The reaction O-H* + HfCl4 → O-HfCl3* + HCl at a full inhibitor layer of (3-aminopropyl)triethoxysilane (bound by APTES + H* → SiC7H18NO2* + C2H6O; 1.4 per nm²), less one molecule per cell, on amorphous SiO2 with 4.1 OH per nm² (1.45 nm² cell) was studied in r2SCAN+rVV10 (remark: one patch of a glass that a learned potential made; the slab has a lower form), where its Bader charge of the reacting O atom at the transition state equals -1.51 e, its Bader charge of the reacting H atom at the transition state equals 0.46 e, its Bader charge of the reacting Hf atom at the transition state equals 2.52 e and its Bader charge of the reacting Cl atom at the transition state equals -0.47 e.
The reaction O-[C4H12NSi]* + HfCl4 → O-HfCl3* + [C4H12NSi]Cl* at a full inhibitor layer of bis(dimethylamino)dimethylsilane (bound by SiMe2(NMe2)2 + H* → SiC4H12N* + C2H7N; 2.3 per nm²), less one molecule per cell, on hydroxylated m-ZrO₂(1̄11) surface (4.5 bridging OH/nm²) (1.33 nm² cell) was studied in r2SCAN+rVV10, where its Bader charge of the reacting O atom at the transition state equals -1.33 e, its Bader charge of the reacting Si atom at the transition state equals 2.99 e, its Bader charge of the reacting Hf atom at the transition state equals 2.56 e and its Bader charge of the reacting Cl atom at the transition state equals -0.75 e.
Within r2SCAN+rVV10, the reaction O-H* + Ru(dmpd)2 → O-Ru(dmpd)* + Hdmpd (Ru(dmpd)2 = bis(2,4-dimethylpentadienyl)ruthenium) on amorphous Ta2O5 with 4.7 OH per nm² (1.27 nm² cell) (remark: one patch of a glass that a learned potential made; the slab has a lower form) is found to have a Bader charge of the reacting O atom at the transition state of -1.23 e, a Bader charge of the reacting H atom at the transition state of 0.37 e and a Bader charge of the reacting Ru atom at the transition state of 0.81 e.
The reaction O-[C3H9Si]* + HfCp2Cl2 → O-Hf(C5H5)2Cl* + [C3H9Si]Cl (HfCp2Cl2 = dichlorobis(cyclopentadienyl)hafnium) at a full inhibitor layer of (dimethylamino)trimethylsilane (bound by SiMe3(NMe2) + H* → SiC3H9* + C2H7N; 2.5 per nm²), less one molecule per cell, on OH-terminated amorphous HfO₂ (6.7 OH nm⁻²) (1.19 nm² cell) was studied in r2SCAN+rVV10 (remark: one patch of a glass that a learned potential made), where its Bader charge of the reacting O atom at the transition state equals -1.41 e, its Bader charge of the reacting Si atom at the transition state equals 2.90 e, its Bader charge of the reacting Hf atom at the transition state equals 2.32 e and its Bader charge of the reacting Cl atom at the transition state equals -0.75 e.
The reaction O-H* + SiH2Cl2 → O-SiH2Cl* + HCl on OH-terminated amorphous Al₂O₃ (7.2 OH nm⁻²) (1.11 nm² cell) was studied in r2SCAN+rVV10 (remark: one patch of a glass that a learned potential made; other bonds change too; the saddle covers only part of the step; the slab has a lower form), where its Bader charge of the reacting O atom at the transition state equals -1.55 e, its Bader charge of the reacting H atom at the transition state equals 0.64 e, its Bader charge of the reacting Si atom at the transition state equals 2.94 e and its Bader charge of the reacting Cl atom at the transition state equals -0.77 e.
The reaction O-H* + Mo(NMe2)4 → O-Mo(NMe2)3* + HNMe2 (Mo(NMe2)4 = tetrakis(dimethylamido)molybdenum) on amorphous TiO2 with 4.1 OH per nm² (1.46 nm² cell) was studied in r2SCAN+rVV10 (remark: one patch of a glass that a learned potential made), where its Bader charge of the reacting O atom at the transition state equals -1.20 e, its Bader charge of the reacting H atom at the transition state equals 0.59 e, its Bader charge of the reacting Mo atom at the transition state equals 2.01 e and its Bader charge of the reacting N atom at the transition state equals -1.18 e.
Within r2SCAN+rVV10, the reaction [CH3O3S]* + MoO2Cl2 → Cl* + [CH3O3S]MoO2Cl* at a full inhibitor layer of methanesulfonic acid (bound by MeSO3H → CH3SO3* + ½ H2; 5.9 per nm²) on bare Mo(110) surface (1.54 nm² cell) is found to have a Bader charge of the reacting O atom at the transition state of -1.38 e and a Bader charge of the reacting Cl atom at the transition state of -0.60 e.
The reaction O-H* + O-SiH2(NHtBu)* → (O)2SiH2* + tBuNH2 (later ligand exchange; following O-H* + SiH2(NHtBu)2 → O-SiH2(NHtBu)* + tBuNH2; the grafted Si is bonded to one O of the surface) on amorphous InGaZnO4 with 6.9 OH per nm² (1.16 nm² cell) was studied in r2SCAN+rVV10 (remark: one patch of a glass that a learned potential made; the saddle covers only part of the step), where its Bader charge of the reacting O atom at the transition state equals -1.31 e, its Bader charge of the reacting H atom at the transition state equals 0.48 e, its Bader charge of the reacting Si atom at the transition state equals 3.02 e and its Bader charge of the reacting N atom at the transition state equals -1.34 e.
Within r2SCAN+rVV10, the reaction RuO4 → RuO3* + O* at a full inhibitor layer of butyl(dimethylamino)dimethylsilane (bound by SiMe2(nBu)(NMe2) → SiC8H20N* + ½ H2; 1.9 per nm²) on bare Ru(0001) surface (1.57 nm² cell) (remark: an unconfirmed saddle; the inhibitors move aside, over an unknown barrier) is found to have a Bader charge of the reacting O atom at the transition state of -0.98 e.
Within r2SCAN+rVV10, the reaction Hf(NO3)4 → HfN4O12* (with its ring open) at a full inhibitor layer of acetylacetone (enol) (bound by Hacac → C5H7O2* + ½ H2; 2.7 per nm²) on bare Cu(111) (1.48 nm² cell) (remark: the inhibitors move aside, over an unknown barrier) is found to have a Bader charge of the reacting O atom at the transition state of -0.90 e and a Bader charge of the reacting N atom at the transition state of 0.36 e.
Within r2SCAN+rVV10, the reaction O-H* + Ru(tmm)(CO)3 → O-Ru(CO)3(tmm·H)* (Ru(tmm)(CO)3 = tricarbonyl(trimethylenemethane)ruthenium) at a full inhibitor layer of (dimethylamino)trimethylsilane (bound by SiMe3(NMe2) + H* → SiC3H9* + C2H7N; 2.7 per nm²) on native oxide of tungsten, modeled as amorphous WO₃ with 4.1 OH per nm² (1.46 nm² cell) (remark: one patch of a glass that a learned potential made) is found to have a Bader charge of the reacting O atom at the transition state of -1.02 e, a Bader charge of the reacting H atom at the transition state of 0.10 e, a Bader charge of the reacting Ru atom at the transition state of 0.99 e and a Bader charge of the reacting C atom at the transition state of 0.00 e.
The reaction [C2H5O]* + Ru(tmm)(CO)3 → [C2H5O]Ru(tmm)(CO)2* + CO (Ru(tmm)(CO)3 = tricarbonyl(trimethylenemethane)ruthenium) at a full inhibitor layer of ethanol (bound by EtOH + OH* → C2H5O* + H2O; 5.6 per nm²), less one molecule per cell, on Cu₂O(100) with a bridging OH density of 5.6 nm⁻², as a model of the native oxide on Cu (1.43 nm² cell) was studied in r2SCAN+rVV10 (remark: a surface atom is drawn up, over an unknown barrier; an unconfirmed saddle), where its Bader charge of the reacting O atom at the transition state equals -1.11 e, its Bader charge of the reacting Ru atom at the transition state equals 0.89 e and its Bader charge of the reacting C atom at the transition state equals 0.91 e.